Simulation summary

We ran r²SCAN+rVV10 on an F atom (in F4S; bonded to S, and to Co of the surface) of reacted SF6 (split into F4S (on Co) and 2 × F (on Co)) on Co(0001) (clean surface) (at a coverage of 1.19/nm²) (remark: other products may be lower) and found that its d_F-S is 1.84 angstrom, its F–Co bond length to the surface is 2.13 angstrom and its vertical position with respect to the top non-H surface atom prior to adsorption is 2.2 angstrom.